Within DFT (r2SCAN), Ni₅Ge (space group Cmmm) is found to have a maximum local magnetic moment of 0.53 μB, a spontaneous magnetization of 0.38 T, a Fermi-level spin polarization magnitude of 55 % and a min(E_non-FM) − EFM of 15 meV per magnetic atom.
Within DFT (r2SCAN), Ca₃CrS₅ (space group P6₃/mcm) is found to have a maximum local magnetic moment of 2.65 μB, a spontaneous magnetization of 0.00 T, a Fermi-level spin polarization magnitude of 0.00 % and a min(E_non-FM) − EFM of -81 meV per magnetic atom.
Experimentally, Gd3Ni7B2 (P63/mmc) has a saturation moment per atom of 1.74 μB (4.2 K, at 7 T). Within DFT (r2SCAN), Gd₃Ni₇B₂ (space group P6₃/mmc) (remark: the magnetic order is undecided) is found to have a maximum local magnetic moment of 7.12 μB, a spontaneous magnetization of 0.53 T, a Fermi-level spin polarization magnitude of 9 % and a min(E_non-FM) − EFM of -4 meV per magnetic atom.
Within r2SCAN+rVV10, Mg3MnSe4 (space group P-43m) is found to have a maximum local magnetic moment of 4.32 μB, a spontaneous magnetization of 0.00 T and a min(E_non-FM) − EFM of -4 meV per magnetic atom.